With r²SCAN+rVV10, we obtain for MoCl5 adsorbed on a full inhibitor layer of 1,3-dimethylimidazol-2-ylidene (bound by IMe → C5H7N2* + ½ H2; 3.4 per nm²) on bare W(110) slab (supercell area of 1.48 nm²) a nearest-neighbour distance from the molecule's Cl to surface W of 2.58 Å, a height of the precursor Mo atom above the topmost heavy atom of the undisturbed layer of 0.8 Å and an adsorbate net charge from Bader analysis of -1.59 e.